{"formula": "V4SiSb2", "sg": "I4/mcm", "case": "(101) surface, film thickness 6.3 Å", "xc": "DFT-HSE06", "calculated energy band gap [eV]": 0.00}